* rock salt hafnium carbide (Fm-3m), neutral C vacancy, 32-atom supercell: PBEsol electronic density of states near the Fermi level (within about 0.4 eV) 0.189 states/eV per atom
* orthorhombic MgCuAl2 (Cmcm), (001)-oriented surface, 14.2 Å thin film: LDA theoretical bandgap energy 0.0 eV
* Ba (Im-3m), neutral C interstitial, 32-atom cell, from the pure elements: PBEsol energy of formation 2.1 eV
* monoclinic ordered W0.8Mo0.2S2 (Cm), neutral Mo-on-S antisite defect (site 2 of 10), 30-atom supercell, referenced to the pure elements: PET-OMat-S (machine-learned potential) (remark: doubtful: it includes the strain energy of another functional's geometry) energy of formation 4.9 eV
* trigonal ordered Sn0.25Ge0.75 (P3m1), (11-20)-oriented surface, 6.2 Å film with H-terminated surfaces: PBEsol theoretical smallest direct gap 1.904 eV
* In4PSb3 (Pmm2), neutral In vacancy (next to 4 Sb), 32-atom cell: r2SCAN theoretical ε(lowest unoccupied) − ε(highest occupied) 0.000 eV
* tetragonal TiCu2Al (P4mm), (110)-oriented surface, 10.3 Å thin film: PW91 (remark: doubtful: it includes the strain energy of another functional's geometry) E_surf 1.5 J m⁻²
* orthorhombic ordered NiSi0.5Ge0.5 (Pmc21): PBE formation enthalpy -0.4 eV atom⁻¹
* rhombohedral Ir3RuSe8 (R-3): LDA atomic volume 18 Å3/atom
* rhombohedral ZrNbBSi (R3m), (11-20)-oriented surface, 6.8 Å thin film: PBE work function φ 4.0 eV
* orthorhombic AlCdZr2Ni4In2 (Amm2): MACE-MPA-0 (machine-learned potential) formation enthalpy -0.3 eV atom⁻¹
* fluorite-type cobalt disilicide (Fm-3m): r2SCAN+rVV10+SOC electronic density of states near the Fermi level (within about 0.4 eV) 0.331 states/eV per atom
* tetragonal ordered Hf0.25Zr0.75O2 (I-42m): r2SCAN (remark: doubtful) directional harmonic mean hole mass ⟨1/mh*⟩⁻¹ 1.556 m_e
* hexagonal ordered Mg0.25Zn0.75Te (P63mc): PET-MAD-S 1.6 (machine-learned potential) formation enthalpy -0.7 eV atom⁻¹
* trigonal ordered AlP0.5Sb0.5 (P3m1), (11-20)-oriented surface, 8.2 Å thin film: revPBE ionization potential (IP) 5.0 eV
* lanthanum stannate pyrochlore, neutral O vacancy (next to 4 La), 44-atom supercell, referenced to the pure elements: PBEsol+D3(BJ) energy of formation 7.4 eV